{"compound": "rock-salt HfN", "space_group": "Fm-3m", "method": "BLYP", "density of states within about 0.2 eV of the Fermi level [states/eV per atom]": 0.328, "mean Fermi velocity [10⁵ m/s]": 10.28}